Ru(C2H4)Cp(CO)2 adsorbed on Ru(10-11) | rev-vdW-DF2 (remark: this method missed its lab check; a ligand is bound by another atom than usual; some starts fell apart, so it may be short-lived) | reaction energy to form it from solid ruthenium and gaseous CH4, H2O and H2: 6.58 eV
H2O/2OH defect from one additional water molecule in amorphous In-Ga-Zn-O (cation composition 5:1:3), at a site beside a void where it rests at charge 0 as two hydroxyls, with O bonded to In at 2.09 Å, In at 2.21 Å, and O bonded to Zn at 2.06 Å, In at 2.16 Å, In at 2.45 Å, Fermi level at the conduction band minimum, against water vapour | r2SCAN meta-GGA (remark: a learned potential made the glass; not checked against measurements, and a related check on crystals missed; without dispersion; one site in one model; includes a lasting rearrangement of the glass) | defect formation energy, q = 0: -1.44 eV
wurtzite zinc oxide, Cu-for-Zn substitution paired with a Zn monovacancy, charge +1, spin 2, about C1 symmetry, nucleus: Cu with 4 O at 1.82 to 1.94 Å, part of the defect and with the most spin | PBEsol on HSE06 geometries (remark: transition-metal guests' couplings missed their lab check; the ground state is unsure; sensitive to the k-mesh; much of the isotropic part may be the PAW potential's error; the orbital term is left out, and may be large) | isotropic hyperfine coupling constant a_iso for ⁶³Cu: -72.6 MHz
gaseous Mn(MeCp)(CO), name: carbonyl(methylcyclopentadienyl)manganese | PBE0-D3(BJ)//ωB97X-D3(BJ) | first adiabatic ionization energy: 6.10 eV
4H-SiC (space group P63mc), Mo on Si's site, 4H polytype, quasi-cubic (k) Si site, charge +2, no free-carrier scattering, 1e20 defects/cm³, averaged over directions | PBEsol (partly with r2SCAN force constants) + T-matrix and Boltzmann transport (remark: the same calculation in r2SCAN missed its lab check on dopants that give free carriers; the defect's scattering is probably a little low; from a small supercell, whose images affect the defect strongly) | lattice thermal conductivity at room temperature with defect scattering from force-constant changes only: 259 W m-1 K-1
excess Sn atom in non-crystalline AlN, charge +2, Fermi level at mid-gap, mean over cells' lowest sites | DD-PBE0 on r2SCAN geometries (remark: not checked against measurements; a learned potential made the glass; the glass settled further in some cells) | solution energy relative to an isolated Sn atom: -0.55 eV
the aqueous cleavage of the Si-N bond of SiH(OH)2-NHSiH3 (a cluster model of silicon nitride) by H3PO4, 3 further explicit waters, etchant at 1 mol/L, an alternative to the lowest path found, associative path | ωB97M-V/C-PCM//B3LYP-D4 (remark: this method missed its lab check; ωB97M-V's Si-N barriers are far below those from measured etch rates) | Gibbs free energy of activation ΔG‡ at 25 °C for the greatest climb from the reactants or any previously reached minimum: 54.6 kJ/mol
gas-phase dissociative ionization e⁻ + WCpH → WH⁺ + Cp + 2 e⁻ | CCSD(T)//ωB97X-D3(BJ) (remark: not checked against measurements) | 0 K thermochemical limit for the reaction: 12.13 eV
gaseous BCl2(NHEt) | PBE0-D3(BJ) | dipole moment: 3.13 D | HOMO level: -7.92 eV | calculated HOMO-LUMO separation: 7.56 eV | zero-point vibrational correction: 239.0 kJ/mol | standard entropy S° at 298 K: 366 J/(mol K) | strongest IR band position (harmonic): 1549 1/cm
the coincidence interface of B20 CoSi(001) with Ti(0001), matched at 6:15 surface cells, rotated by 0°, Ti strained by 3.4% and -0.5% | r2SCAN meta-GGA (remark: not checked against measurements; an idealized interface; the partner is strained, as a thick film wouldn't be; the partner has distorted; the interface was relaxed in a higher electronic state; its electronic or magnetic state is unsure) | cleavage work within the CoSi film or substrate, leaving its interfacial layer attached: 3.43 J m-2
iridium (space group No. 225), self-supporting film (orientation (111), thickness 1.11 nm), 5 atomic layers, 300 K, current along [10-1] | RPBE on rescaled r2SCAN geometries (remark: not checked against measurements) | ballistic conductance per unit width at E − E_F = -0.2 eV: 26.6 G₀/nm | ballistic conductance per unit width at E − E_F = -0.1 eV: 27.4 G₀/nm | ballistic conductance per unit width at E − E_F = +0.1 eV: 25.7 G₀/nm | ballistic conductance per unit width at E − E_F = +0.2 eV: 23.6 G₀/nm
initially clean asymmetric-dimer Si(100)-p(2×2) with HF added to a coverage of 3.4 × 10¹⁴ cm⁻², recoil ejection of F from the surface, kick along the outward normal to the F atom, which has 1 F-Si bond to the surface and is outermost, 1.18 nm² cell at 0 K | r2SCAN molecular dynamics (remark: this method missed its lab check on differences between elements' cohesive energies; from the kinematics of one elastic head-on hit from behind, so not a sputtering threshold) | min. He ion impact energy for threshold recoil: 11.7 eV | min. Ne ion impact energy for threshold recoil: 6.71 eV | min. Ar ion impact energy for threshold recoil: 7.67 eV | min. Kr ion impact energy for threshold recoil: 11.1 eV | min. Xe ion impact energy for threshold recoil: 15.2 eV | minimum electron kinetic energy needed to reach the recoil threshold: 55.1 keV
amorphous 1:2:1 indium-gallium-zinc oxide, Ga atom (bonded to 5 O and 1 H; to 5 O without the defect; 1.86 Å from the defect) at interstitial H (charge -1; as H on metal; nearest metals Zn at 1.7 Å, Ga at 1.9 Å, Ga at 2.5 Å, Ga at 2.8 Å and Zn at 3.1 Å) | r2SCAN meta-GGA (remark: not checked against measurements; a learned potential made the glass; usually not the lowest form at this charge; includes a lasting rearrangement of the glass; without the cell's charged background, about 0.2 eV higher per unit of positive charge; with the core hole its sign may differ) | initial-state Ga 1s binding energy relative to the average for gallium in the defect-free film: 0.00 eV | initial-state contribution to the Ga 1s binding energy shift, referenced to the same atom with no defect present: -0.24 eV
α-cristobalite SiO2(101) surface with 4.9 single silanol groups/nm², reaction O-H* + Si2H6 → O-SiH2(SiH3)* + H2 (first ligand exchange), 1.63 nm² cell | r2SCAN+rVV10 (remark: this method missed its lab check on barriers) | energy barrier relative to the adsorbed reactants: 1.66 eV | transition state energy E_TS referenced to the non-interacting reactants: 1.30 eV | reverse barrier from the adsorbed products: 2.29 eV | overall ΔE‡ including the desorption step (greatest rise from any state to any that follows it): 1.66 eV
gas-phase reaction MnI(CO)5 → MnI(CO)4 + CO | a collision-limit estimate on r2SCAN-D4//PBE0-D3(BJ) (remark: not checked against measurements) | common logarithm of an upper bound on the high-pressure-limit rate constant in s⁻¹ at 200 °C: 3.4 | common logarithm of an upper bound on the high-pressure-limit rate constant in s⁻¹ at 300 °C: 6.0 | common logarithm of an upper bound on the high-pressure-limit rate constant in s⁻¹ at 400 °C: 7.9
gas-phase ion-pair formation e⁻ + NbO(OMe)3 → NbO(OMe)2⁺ + OCH3⁻ + e⁻ | r2SCAN-D4//ωB97X-D3(BJ) (remark: not checked against measurements) | 0 K thermochemical limit for the reaction: 10.09 eV